Computed values

- Mn5V4O12 (C2/c): r²SCAN+U calculated VBM–CBM gap 0.65 eV
- Tl2Te2O5 (P21/c): Meep, on r²SCAN+rVV10 with the gap of HSE06 flat-lens zone efficiency at λ = 532 nm 52.7 %